Calculated properties

r²SCAN with spin–orbit coupling run on ZrNAt [Pmmn] finished: r²SCAN energy gap with spin-orbit interaction = 0.55 eV
r²SCAN with spin–orbit coupling run on C18H20N2NiO4 [P-1] finished: r²SCAN energy gap with spin-orbit interaction = 1.81 eV